{"compound": "cubic AlIrMnRh", "space_group": "F-43m", "method": "r2SCAN", "formation energy [eV per atom]": -0.8}
{"compound": "cubic AlAuCuSc", "space_group": "F-43m", "method": "r2SCAN", "formation energy [eV per atom]": -0.6}
{"compound": "La2Zn4Ga3Al", "space_group": "P-4m2", "method": "r2SCAN", "formation energy [eV per atom]": -0.6}
{"compound": "monoclinic Br6CdPa", "space_group": "C2/m", "method": "r²SCAN+rVV10", "formation energy [eV per atom]": -1.4}
{"compound": "cubic Nb15Ti", "space_group": "Pm-3m", "method": "r2SCAN", "formation energy [eV per atom]": 0.0}
{"compound": "orthorhombic Rh6TiZn5", "space_group": "Cmmm", "method": "r2SCAN", "formation energy [eV per atom]": -0.6}
{"compound": "hexagonal Cd3Gd3Rh2", "space_group": "P-62m", "method": "r2SCAN", "formation energy [eV per atom]": -0.6}
{"compound": "monoclinic CrMn2SSe3", "space_group": "Cm", "method": "r2SCAN", "formation energy [eV per atom]": -0.9}
{"compound": "trigonal F9Ni2Rb3Sr", "space_group": "P-3m1", "method": "r²SCAN+U", "formation energy [eV per atom]": -3.0}
{"compound": "K3Cu(CN)4", "space_group": "R3c", "method": "r2SCAN", "formation energy [eV per atom]": -0.3}
{"compound": "orthorhombic In9Pd4Sc11", "space_group": "Cmmm", "method": "r2SCAN", "formation energy [eV per atom]": -0.7}
{"compound": "cubic AlCuGaNi", "space_group": "F-43m", "method": "r2SCAN", "formation energy [eV per atom]": -0.3}